First-principles data

Compound	Symmetry	System	Theory	Result
Nb6C5N	P-31m	-	r²SCAN	density of states within about 0.4 eV of the Fermi energy 0.405 states/eV per atom
tetragonal Ca2TiRh4As3 (calcium titanium rhodium arsenide)	P-4m2	neutral rhodium-on-arsenic antisite (Rh_As) (5-fold site), calculated in a cell of 30 atoms	GGA-PBEsol	density of states within about 0.4 eV of the Fermi energy 0.588 states/eV per atom
Fe4AlSi3	P4/mmm	neutral Si vacancy (site 2 of 3), 32-atom cell	MS1	density of states within about 0.4 eV of the Fermi energy 0.707 states/eV per atom
tetragonal intermetallic Ti4AgZn	P4/mmm	-	HSE	density of states within about 0.4 eV of the Fermi energy 0.460 states/eV per atom
tetragonal La8Ge5Sb	I-4	neutral antimony-on-germanium antisite (Sb_Ge) (site 2 of 2), calculated in a cell of 28 atoms	r2SCAN+SOC	density of states within about 0.4 eV of the Fermi energy 0.649 states/eV per atom
monoclinic Sn2Au8SiGeSb4	C2/m	-	LDA	density of states within about 0.4 eV of the Fermi energy 0.414 states/eV per atom
hexagonal intermetallic LaScCu4	P6/mmm	-	r²SCAN	density of states within about 0.4 eV of the Fermi energy 0.659 states/eV per atom
orthorhombic platinum silicide	-	tin incorporated on the platinum sublattice (Sn_Pt), 1-in-16 replacement	HSE	density of states within about 0.4 eV of the Fermi energy 0.228 states/eV per atom
rhombohedral In5NAs3Sb	R3m	-	HSE	density of states within about 0.4 eV of the Fermi energy 0.061 states/eV per atom
tetragonal Hf4TaNb3N4 (hafnium tantalum niobium nitride)	I4mm	-	HSE	density of states within about 0.4 eV of the Fermi energy 0.348 states/eV per atom; alloy formation enthalpy from the P4/nmm parent compounds HfNbN and HfTaN -0.442 meV/atom
monoclinic TaCoTe2 (tantalum cobalt telluride)	P21/c	-	rVV10	density of states within about 0.4 eV of the Fermi energy 0.773 states/eV per atom
MoAl3Cu2	Imm2	-	r²SCAN	density of states within about 0.4 eV of the Fermi energy 0.324 states/eV per atom
BaTa5O8	P4/m	neutral N interstitial, 28-atom cell	HISS	density of states within about 0.4 eV of the Fermi energy 0.156 states/eV per atom
hexagonal Pd2Ge	P-62m	Al substituting for Pd (4-fold site), 16.7% Al	LDA	density of states within about 0.4 eV of the Fermi energy 0.404 states/eV per atom
double hexagonal close-packed iron monohydride	-	cobalt incorporated on the iron sublattice (Co_Fe) (site 1 of 2), 25% Co-doped	HSE	density of states within about 0.4 eV of the Fermi energy 0.170 states/eV per atom; DOS spin polarization near EF -54.74 %; net magnetic moment of the simulation cell (spin only) 10.58 μ_B; largest on-site spin moment 2.936 μ_B
WPt6Au	P4/mmm	-	r²SCAN	density of states within about 0.4 eV of the Fermi energy 0.683 states/eV per atom
NbPt12Al3	P4/mmm	neutral Al vacancy (site 1 of 2), 32-atom cell	HSE	density of states within about 0.4 eV of the Fermi energy 0.443 states/eV per atom
L12 FeNi3	Pm-3m	hafnium incorporated on the nickel sublattice (Hf_Ni), 1-in-24 replacement	HSE	density of states within about 0.4 eV of the Fermi energy 0.256 states/eV per atom; DOS spin polarization near EF -8.40 %; largest on-site spin moment 3.479 μ_B
monoclinic Sn4S5SeTe2	Pm	antimony incorporated on the sulfur sublattice (Sb_S) (site 3 of 5), 1-in-10 replacement	HISS	density of states within about 0.4 eV of the Fermi energy 0.151 states/eV per atom
tetragonal intermetallic SrMg6Ga2	P4/mmm	neutral vacant strontium site (Va_Sr), calculated in a cell of 36 atoms	r²SCAN	density of states within about 0.4 eV of the Fermi energy 0.406 states/eV per atom
tetragonal La2IrO5 (lanthanum iridium oxide)	I-4	nitrogen incorporated on the oxygen sublattice (N_O) (next to 1 Ir), 1-in-20 replacement	HSE	density of states within about 0.4 eV of the Fermi energy 0.024 states/eV per atom; DOS spin polarization near EF -41.76 %; net magnetic moment of the simulation cell (spin only) 1 μ_B; largest on-site spin moment 1.443 μ_B
MgLa2InN	P4/mmm	Cd substituting for Mg, 1 in 6	r²SCAN	density of states within about 0.4 eV of the Fermi energy 0.377 states/eV per atom
hexagonal intermetallic IrAl3	P63/mmc	platinum incorporated on the iridium sublattice (Pt_Ir), 25% Pt-doped	sX-LDA	density of states within about 0.4 eV of the Fermi energy 0.182 states/eV per atom
monoclinic ZrTi2TaN4 (zirconium titanium tantalum nitride)	P2/m	tin incorporated on the zirconium sublattice (Sn_Zr), 1-in-4 replacement	LDA	density of states within about 0.4 eV of the Fermi energy 0.412 states/eV per atom
tetragonal intermetallic TiIrRhGa	I-4m2	zirconium incorporated on the titanium sublattice (Zr_Ti), 1-in-8 replacement	r²SCAN	density of states within about 0.4 eV of the Fermi energy 0.271 states/eV per atom
cubic rhodium	Fm-3m	-	vdW-DF-C09	density of states within about 0.4 eV of the Fermi energy 1.420 states/eV per atom
tetragonal ZrVN2 (zirconium vanadium nitride)	P4/mmm	-	r2SCAN+SOC	density of states within about 0.4 eV of the Fermi energy 0.433 states/eV per atom; largest on-site spin moment 1.908 μ_B; largest single-atom μ_orb (magnitude) 0.013 μ_B
trigonal intermetallic Ni2Cu4Al9	P-3m1	neutral native nickel interstitial (Ni_i), calculated in a cell of 45 atoms	OFR2	density of states within about 0.4 eV of the Fermi energy 0.233 states/eV per atom
rhombohedral intermetallic Ba2Sr2Ca3	R-3m	-	OFR2	density of states within about 0.4 eV of the Fermi energy 1.473 states/eV per atom
trigonal intermetallic Mg3RhPt2	P-3m1	-	optB88-vdW	density of states within about 0.4 eV of the Fermi energy 0.241 states/eV per atom
SnGe11	Pmm2	neutral Li interstitial, 24-atom cell	MS0	density of states within about 0.4 eV of the Fermi energy 0.204 states/eV per atom
hexagonal intermetallic NbNi2Al	P63/mmc	-	OFR2	density of states within about 0.4 eV of the Fermi energy 0.562 states/eV per atom